| crystal | symmetry | case | functional | remark | result |
|---|---|---|---|---|---|
| V8N | P42/mnm | - | HISS | - | calculated bandgap energy 0.00 eV |
| TaGe | P213 | - | WC | - | electronic DOS in a window of about ±0.2 eV centered on the Fermi energy 0.320 states/eV per atom |
| CuS | P63/mmc | - | rSCAN | - | electronic DOS in a window of about ±0.2 eV centered on the Fermi energy 0.729 states/eV per atom; average Fermi velocity 4.476 10⁵ m/s |
| Mo5TiGe2 | P-4m2 | - | DFT (PBEsol) | - | electronic DOS in a window of about ±0.2 eV centered on the Fermi energy 0.465 states/eV per atom |
| ordered Hf0.75Zr0.25Ru | C2/m | - | r2SCAN meta-GGA | - | average volume per atom 17.0 Å^3/atom |
| Ni2Pt7 | P-31m | magnetic moments reversed on every other (0001) plane | DFT (PBEsol) | - | magnetic moment per atom 0.00 μB per atom |
| Ni3Cu3Ga2 | Pmmm | -3% biaxial strain in the (010) plane | PET-OMat-S (machine-learned potential) | - | strain-induced change in total energy 16.72 meV per atom; average in-plane normal stress (+ tensile, − compressive) -8.055 GPa |
| C5FeO5 | C2/c | at 6 GPa | r2SCAN+rVV10 | doubtful | directionally averaged hole effective mass (harmonic mean) 3.289 mₑ |
| TiSeHBr | R3m | - | RPA@r2SCAN | - | ΔEf -0.99 eV/atom |
| Ta2B | I4/mcm | biaxially strained by +1.5% in the (001) plane | r2SCAN meta-GGA | - | (001) out-of-plane strain -1.043 % |
| CGe13Si2 | P3m1 | biaxially strained by +2% in the (0001) plane | rMS-RPBEl | - | calculated bandgap energy 0.00 eV |
| Pt4YCa3 | I4/mmm | uniaxially strained by -0.75% along [001] | r2SCAN+D3(BJ) | - | electronic DOS in a window of about ±0.2 eV centered on the Fermi energy 0.297 states/eV per atom; strain-induced change in total energy 0.309 meV per atom; uniaxial tensile stress (negative in compression) -0.633 GPa |